Simulation summary

Compound & Space group & Theory & Result \\
\hline
Ag2TiTe3 & C2/m & r2SCAN + SOC & spin-splitting energy ΔE (VB) 0.00 meV; valence-band spin-splitting strength αv 0.00 eV Å; conduction-electron spin splitting 0.00 meV; conduction-band spin-splitting coefficient α 0.00 eV Å \\
hexagonal InAg2Mg & P6_3/mmc, hexagonal & r²SCAN & resistivity × MFP, worst axis 14.6 ×10⁻¹⁶ Ω m² \\